Calculated properties

We ran PBEsol on tetragonal ordered KLiSe0.25S0.75 (I4mm) and found that its electron effective mass is 0.32 m0.
When cubic ReBa2AgO6 (Fm-3m) is calculated with SCAN, the electron effective mass is 3.82 m0.